DFT (r2SCAN) gives monoclinic Ca2Sr2Ba2RbH5S4 (C2/m) a formation enthalpy of -1.47 eV per atom.

DFT (r2SCAN) gives orthorhombic Rh2Lu2CaGeSi2 (Cmcm) a formation enthalpy of -1.00 eV per atom.

DFT (r2SCAN) predicts that orthorhombic Pt5Mg3B(102) surface (Pmc21) has a surface energy of 1.57 J/m².

DFT (r2SCAN) gives triclinic NiFe3Zr2 (P1) a bulk modulus K of 141 GPa.

r2SCAN+U+rVV10 gives the (001) surface of mcbirneyite (V2Cu3O8) a valence band maximum below the vacuum level of 7.27 eV.

DFT (r2SCAN) gives ferroelectric NbLiO3(02-21) surface a surface energy of 1.17 J/m².

r2SCAN+U gives LiSr7Cu24O32 (Cmm2) a mass density of 5.25 g/cm^3, an energy above the lowest-energy combination of other phases of 46 meV/atom and an electronic DOS g(EF) of 0.06 per eV per atom.

DFT (r2SCAN) predicts that CaThSb2 (R-3m) has a modulus of rigidity of 32 GPa and a Young's modulus of 79 GPa.

r2SCAN+rVV10 predicts that CsTaTe3 (P63/mmc) has a volume per atom of 35.6 Å³/atom.

DFT (r2SCAN) predicts that monoclinic Au2NbTi2B4 (C2/m) has a mass density of 9.79 g/cm^3, an atomisation energy per atom of 6.00 eV per atom and an electronic DOS g(EF) of 0.43 per eV per atom.

DFT (r2SCAN) predicts that tetragonal Sc2BaO (P-4m2) has a formation enthalpy of -1.52 eV per atom.

DFT (r2SCAN) gives tetragonal Al8Nb3Ti (I4/mmm) a mass density of 4.68 g/cm^3, an energy above the lowest-energy combination of other phases of 34 meV/atom, an atomisation energy per atom of 4.82 eV per atom and an electronic DOS g(EF) of 0.36 per eV per atom.